First-principles data

We ran HSEsol on Bi₄CsTe₆ [C2/m] (+2% (100) biaxial strain, out-of-plane dimension fixed) and found that its electron effective mass m* is 0.35 m_e.
When Mo₂W₂Se₃Te₅ [Cm] (at 4 gigapascals) is calculated with mTASK (remark: doubtful), the electron effective mass m* is 0.47 m_e.
We ran r²SCAN on Al₄PAsSb₂ [Cm] (+3% [001] uniaxial strain, lateral dimensions fixed) (remark: doubtful) and found that its electron effective mass m* is 0.34 m_e.
When PbB₂Te₄ [I422] is calculated with WC (remark: doubtful), the electron effective mass m* is 0.41 m_e.
We ran GGA-PBEsol on Al₃Ga₃InAs₇ [R3m] (-2.25% (0001) biaxial strain, out-of-plane dimension fixed) and found that its electron effective mass m* is 0.06 m_e.
We ran HSE on In₃Sc₂BN₆ [P3m1] and found that its electron effective mass m* is 0.36 m_e.
We ran optB88-vdW on C10H5ClO3 [P-1] (at 4 GPa) and found that its electron effective mass m* is 2.95 m_e.
When InSbSeTe2 [R3m] is calculated with TPSS (remark: doubtful: the gap is so narrow that the bands may be inverted), the electron effective mass m* is 0.10 m_e.
We ran r²SCAN on Mg2Zn3S5 [Imm2] (-1% uniaxial strain along [010]) and found that its electron effective mass m* is 0.23 m_e.
We ran rev-vdW-DF2 on Ga4Al4TeSe7 [P3m1] (+1.5% biaxial strain in the (0001) plane) and found that its electron effective mass m* is 0.12 m_e.
When PbBa₂Te₃ [P-3m1] is calculated with r²SCAN, the electron effective mass m* is 0.30 m_e.
We ran HSE06+D3(BJ) on C₈H₇ClO₂Ru [P-1] (+2% (001) biaxial strain) and found that its electron effective mass m* is 3.01 m_e.
We ran r²SCAN+D3(BJ) on NbVO₅ [P4/nmm] (-0.75% strain applied along the [100] axis) (remark: doubtful) and found that its electron effective mass m* is 1.58 m_e.
When GaLi₃N₂ [Ia-3] (-3% (110) biaxial strain) is calculated with HSE, the electron effective mass m* is 0.37 m_e.
We ran r²SCAN on BAl₂N₂As [P3m1] and found that its electron effective mass m* is 0.28 m_e.
When Ag₂SrS₂ [P-3m1] is calculated with MS0, the electron effective mass m* is 0.20 m_e.
When C₂H₉N₄Te₄P [Cc] (at 2.5 gigapascals) is calculated with r²SCAN, the electron effective mass m* is 1.40 m_e.
We ran r²SCAN+D3(BJ) on Zr₂HfSSe₅ [P3m1] and found that its electron effective mass m* is 0.55 m_e.
We ran WC on FeLuSrBaO₆ [F-43m] and found that its electron effective mass m* is 0.65 m_e.
We ran TASK on RbAlS2 [P42/m] and found that its electron effective mass m* is 0.51 m_e.
When C₄Br₄S₃ [P-1] (+1.5% (010) biaxial strain) is calculated with rVV10 (remark: doubtful), the electron effective mass m* is 1.58 m_e.
We ran r²SCAN on MnCuO₂ [P-1] (-1% strain applied along the [100] axis) and found that its electron effective mass m* is 1.03 m_e.
When SrBa₄O₅ [I4/m] is calculated with GGA-PBEsol (remark: doubtful), the electron effective mass m* is 0.51 m_e.
When Ag2SiO3 [P212121] (+0.75% biaxial strain in the (001) plane) is calculated with r²SCAN, the electron effective mass m* is 0.51 m_e.